[PET-MAD-S 1.6 (machine-learned potential)] In3Sb3Se4S2Te3, freestanding sheet (remark: doubtful: the cell and its end members may not have kept one structure): E_mix (reference: InSbSe2Te and InSbS2Te sheets of the same type) = 0.168 meV/atom